formula, space group, functional, result
TiNb3CN3, P3m1, DFT-r2SCAN, formation energy from the elements -1.19 eV/atom
CaGeTe2, P4/mmm, DFT-r2SCAN, lattice constant a 4.384 Å; cell length c 6.232 Å; density ρ 5.101 g/cm^3; ⟨dNN⟩ 3.100 Å
Co2CrGaO6, R3, PET-OMat-S (machine-learned potential), minimum optical phonon frequency ω_min at the Γ point (imaginary modes negative) 201.7 1/cm
Cd3Hg3S4Te2, P3m1, MACE-MPA-0 (machine-learned potential), elastic stiffness coefficient c44 12.46 GPa; Voigt-Reuss-Hill Poisson ratio ν_VRH 0.354; vL (polycrystal) 3.100 km s⁻¹; polycrystalline shear wave velocity 1.473 km s⁻¹; elastic Debye temperature θD 158.9 K